1. BeB2S4 [I-4, #82]: DFT (PBEsol) ΔH_f -0.63 eV per atom
2. ReB3 [P-3m1, #164], (11-20) surface: DFT (r2SCAN) surface formation energy 3.36 J/m²
3. La4O4Se2S [Amm2, #38]: hybrid DFT (HSE06) aa component of the lattice thermal conductivity tensor at 300 K (phonon Boltzmann equation, DFT-HSE06) 3.87 W/(m·K), HSE06 phonon thermal conductivity in the b direction at 300 K from Boltzmann transport theory 5.19 W/(m·K), κ_L along c at 300 K (HSE06, phonon BTE) 2.03 W/(m·K), Λ_50 at 300 K (phonon BTE, HSE06) 12.1 nm, isotropic average of κ_l at 300 K in the absence of isotopic disorder (HSE06 Boltzmann transport calculation) 3.72 W/(m·K), 4-phonon scattering normalised by total scattering for heat-transporting modes at 300 K (phonon Boltzmann equation, HSE06 hybrid DFT) 7.2 %
4. GeSiN2 [P3m1, #156]: r2SCAN+rVV10 bulk modulus 88 GPa
5. BiTlTe2 [P63/mmc, #194]: HSE06 with spin-orbit coupling SOC-included electronic gap at the HSE06 level 0.04 eV, E_inv (HSE06, negative for inverted bands) -0.04 eV, topological energy gap from the HSE06 hybrid functional 0.04 eV
6. InRbCsSb2 [Pnma, #62]: r2SCAN+rVV10 mass per unit volume 4.55 g/cm3, E_hull (compound itself excluded from the hull) 1 meV atom⁻¹, energy of cohesion 2.53 eV per atom
7. AuS [P21/c, #14], temperature: 600, bands: hse06, carriers: holes, doping: 19: AMSET without the carriers' screening of phonons (r2SCAN's bands fitted to HSE06's, with spin-orbit coupling) Fröhlich scattering rate for holes in the pristine material at 600 K 23.2 per ps, Seebeck coefficient calculated with AMSET at 600 K and a hole concentration of 10¹⁹ cm⁻³ 476 μV K⁻¹
8. MoNbLiS4 [P2/m, #10]: HSE06+D3 V/N 15.6 Å^3/atom
9. Hf11Mg4N16 [I4/mmm, #139]: DFT (r2SCAN) total magnetic moment per atom 0.00 μB/atom
10. V4Ca4Na4KO16F [I-4, #82]: r2SCAN, quasi-harmonic to first order mean linear thermal expansion coefficient at 300 K from r2SCAN 16.5 ×10⁻⁶ K⁻¹, average linear thermal expansion coefficient from 300 to 1000 K calculated with r2SCAN 17.9 ×10⁻⁶ K⁻¹, mode-averaged Grüneisen parameter at 300 K calculated with the r²SCAN functional 1.25, α_V B_T (300 K, r²SCAN) 2.98 MPa/K
11. β-SbBr3: r2SCAN+rVV10 mass per unit volume 4.51 g/cm3, E_hull (compound itself excluded from the hull) 7 meV atom⁻¹, energy of cohesion 2.47 eV per atom [experimental value: SbBr3 (phase not stated): density 4.35 g/cm³ (298 K), cohesive energy 2.25 eV per atom (heats of formation)]
12. K3SrSi8 [P6/mmm]: DFT (r2SCAN) lowest plasma energy E_p over electric-field directions 1.87 eV, second-largest principal plasma energy ħω_p as a fraction of the largest 1, solar absorptance α_s (flat surface) 50 %, light transmittance τ_v of a layer of thickness 10 nm under daylight illumination 87 %, localised surface plasmon Q factor (−ε_1/ε_2) for 633 nm light 0.00, optical reflectivity at a wavelength of 633 nm 43 %